Formula	Space group	System	Method	Mean strain normal to the load axis [%]
HfZrTiN3	P3m1	+0.5% uniaxial strain along [0001]	DFT-PBE	-0.151
Ca2Cd6SiGe	P4mm	-1.6% uniaxial strain along [001]	DFT-PBEsol	0.581
RuO2	P42/mnm	-0.5% uniaxial strain along [001]	DFT-PBEsol	0.190
ordered Hf0.5Zr0.5O2	P-4m2	-1% uniaxial strain along [001]	DFT-PBE	0.101
NiCuIn3	P3m1	-1% uniaxial strain along [1-100]	DFT-PBEsol	0.317
hexagonal-diamond Ge	P6_3/mmc	+0.5% uniaxial strain along [11-20]	DFT-PBEsol	-0.101
HfWCSi	R3m	-1% uniaxial strain along [1-100]	DFT-PBEsol	0.350
Cd3SeTe2	P3m1	-0.5% uniaxial strain along [1-100]	DFT-PBE	0.166
Ge2As2Te5	P-3m1	+3% uniaxial strain along [11-20]	rev-vdW-DF2	-0.923
BiTaO4	I4_1/amd	-1% uniaxial strain along [001]	DFT-PBEsol	0.324
Ta3MoO6	R3	+1% uniaxial strain along [0001]	DFT-PBEsol	-0.370
ScBiAl2O6	R3	-1.6% uniaxial strain along [1-100]	DFT-PBE	0.478
Hf2W2C3	R-3m	+1.5% uniaxial strain along [0001]	DFT-PBE	-0.303
NbMoS4	P-6m2	+0.75% uniaxial strain along [11-20]	PBE+D3(BJ)	-0.138
CoNi2Cu	R3m	+2.4% uniaxial strain along [11-20]	DFT-PBE	-0.705
ordered Hf0.375Zr0.625N	P-6m2	+1.5% uniaxial strain along [0001]	DFT-r2SCAN	-0.278
La2FeAlO6	R-3	-3% uniaxial strain along [0001]	DFT-PBEsol	0.906
ordered In0.5Al0.5N	P3m1	-1.5% uniaxial strain along [0001]	DFT-PBEsol	0.434
Ruddlesden–Popper Sr3V2O7	I4/mmm	+2% uniaxial strain along [001]	DFT-PBEsol	-0.438
Pt6PbSb	P4/mmm	-1.5% uniaxial strain along [110]	DFT-PBE	0.609
ZrHfMo4N6	P-3m1	-3% uniaxial strain along [0001]	DFT-PBEsol	0.944
Ba4OBr6	P6_3mc	-0.75% uniaxial strain along [0001]	DFT-PBE	0.207
1T-HfSe2	-	+1.6% uniaxial strain along [11-20]	PBE+D3(BJ)	-0.288
Sc2Ge2Te5	P-3m1	-3% uniaxial strain along [1-100]	rev-vdW-DF2	0.744